Simulation summary

compound; space group; theory; remark; result
MnCo3Pd; Imm2; HSE; doubtful: the cell isn't fully relaxed; mean atomic volume 13.4 Å³ per atom
Ni4CoSn; C2/m; SevenNet-0 (machine-learned potential); -; bulk modulus K 186 GPa
BiInOS2; P4/nmm; rev-vdW-DF2; -; mean atomic volume 20.0 Å³ per atom
VZnCd2; P4/mmm; GGA-PBEsol; -; "R(589 nm) 39.41 %; RI at 589 nm 2.997; k at 589 nm 1.952; RI at 193 nm 0.594; k at 193 nm 2.323"